First-principles data

r2SCAN+rVV10 run on CrK3O8 (space group I-42m), Cs on the K site (12-fold site), 1 of 6 replaced finished: substitution energy = 0.27 eV
PET-OMat-S (machine-learned potential) run on Al5Ir4Nb (space group P4/mmm), Cd on the Al site (site 3 of 3), 1 of 20 replaced finished: substitution energy = 2.75 eV
HSE run on AlNb2C MAX phase (space group P63/mmc), Sb on the Al site, 1 of 8 replaced (remark: doubtful) finished: substitution energy = 0.63 eV
r2SCAN+rVV10+SOC run on In3Sc2YTe6 (space group C2/m), Sb on the Te site (site 1 of 2), 1 of 18 replaced (remark: doubtful: it includes the strain energy of another functional's geometry) finished: substitution energy = 0.91 eV
r²SCAN run on NbSrNO2 (space group Ima2), S on the N site, 1 of 6 replaced finished: substitution energy = 0.69 eV
GGA-PBEsol run on MoNb2TaC2 (space group P3m1), B on the C site (next to 6 Nb), 1 of 8 replaced finished: substitution energy = 0.64 eV
GAM run on Rh6WV (space group P-6m2), Nb on the vanadium site, 1 of 6 replaced (remark: doubtful: it includes the strain energy of another functional's geometry) finished: substitution energy = -0.57 eV
HSE run on L12 Fe3Ge, Mg on the Fe site, 1 of 24 replaced (remark: doubtful) finished: substitution energy = 0.69 eV
r²SCAN run on orthorhombic LaScO3 (space group Pnma), Se substituting for O (4-fold site), 1 in 24 finished: substitution energy = 5.14 eV
HSE run on In6AsSb5 (space group P1), Pb on the In site (site 3 of 6), 1 of 18 replaced (remark: doubtful: it includes the strain energy of another functional's geometry) finished: substitution energy = 1.24 eV
r²SCAN run on hafnium tritelluride (HfTe3) (space group P21/m), Nb on the Hf site, 1 of 8 replaced (remark: doubtful: it includes the strain energy of another functional's geometry) finished: substitution energy = 1.13 eV
MACE-MPA-0 (machine-learned potential) run on Cd7ZnSe5Te3 (space group Pm), As substituting for Se (site 2 of 5), 1 in 10 finished: substitution energy = 1.21 eV
r2SCAN+SOC run on GaZn2PtSc4 (space group R-3m), Hf on the Sc site (8-fold site), 1 of 16 replaced (remark: doubtful: it includes the strain energy of another functional's geometry) finished: substitution energy = 0.55 eV
vdW-DF run on Zn4SSe3 (space group P-43m), As substituting for S, 1 in 4 (remark: doubtful: it includes the strain energy of another functional's geometry) finished: substitution energy = 2.58 eV
r²SCAN run on GeAs2Te4 (space group R-3m), W on the Ge site, 1 of 4 replaced (remark: doubtful: it includes the strain energy of another functional's geometry) finished: substitution energy = 1.81 eV
optB88-vdW run on hexagonal tungsten monocarbide, Zr on the W site, 1 of 18 replaced (remark: doubtful: it includes the strain energy of another functional's geometry) finished: substitution energy = 0.94 eV
SevenNet-l3i5 (machine-learned potential) run on chromium(III) nitride (CrN) (space group I4/m), W on the Cr site, 1 of 12 replaced (remark: doubtful: the cells may differ in a second way, such as a distortion that only some of them made, so their differences needn't come from the stated change) finished: substitution energy = 0.80 eV
GGA-PBEsol run on ZrCo2Zn (space group P4/mmm), Cd substituting for Zn, 1 in 8 finished: substitution energy = 0.78 eV
GGA-PBEsol run on D019 WIr3 (space group P63/mmc), Cu substituting for Ir, 1 in 18 finished: substitution energy = 1.13 eV
GGA-PBEsol run on HfGeSi2O8 (space group Cmm2), S on the O site (next to 1 Ge, 1 Hf and 1 Si), 1 of 16 replaced finished: substitution energy = 4.49 eV
SOGGA run on Mg2NaRbP2 (space group P4mm), Sr on the Rb site, 1 of 8 replaced (remark: doubtful: it includes the strain energy of another functional's geometry) finished: substitution energy = -0.17 eV
r2SCAN+SOC run on AgAu3 (space group Cmmm), Cu on the Ag site, 1 of 8 replaced (remark: doubtful: it includes the strain energy of another functional's geometry) finished: substitution energy = 0.23 eV
PET-OMat-S (machine-learned potential) run on zinc titanium nitride (ZnTiN2) (space group I-42d), P on the N site, 1 of 16 replaced finished: substitution energy = 1.91 eV
PET-MAD-S 1.6 (machine-learned potential) run on CuSr2Ba (space group R3m), Sc on the Sr site (site 1 of 2), 1 of 14 replaced finished: substitution energy = 0.68 eV
r²SCAN run on ZrMo2O8 (space group C2/c), V substituting for Mo, 1 in 8 finished: substitution energy = 1.09 eV
r²SCAN run on chalcopyrite zinc silicon diarsenide (space group I-42d), Br on the As site, 1 of 16 replaced finished: substitution energy = 1.66 eV
rVV10 run on Sb2AsS2 (space group C2/m), B on the As site, 1 of 6 replaced finished: substitution energy = 2.07 eV
r²SCAN run on NiAs-type niobium(II) sulfide (space group P63/mmc), Cl on the S site, 1 of 18 replaced finished: substitution energy = 1.71 eV
r2SCAN+SOC run on Nb2PdTe6, Sn on the Nb site in a sheet, 1 of 6 replaced (remark: doubtful: it includes the strain energy of another functional's geometry) finished: substitution energy = 2.48 eV
r2SCAN+rVV10 run on CoHf2Ge2 (space group Cmmm), Ir on the Co site, 1 of 6 replaced finished: substitution energy = -1.17 eV
PET-MAD-S 1.6+D3(BJ) (machine-learned potential) run on cubic barium zirconium oxide (space group Pm-3m), Na on the Ba site, 1 of 8 replaced finished: substitution energy = 4.08 eV
GGA-PBEsol run on MgScPd4Ga2 (space group P4/mmm), Cu substituting for Pd, 1 in 16 finished: substitution energy = 1.07 eV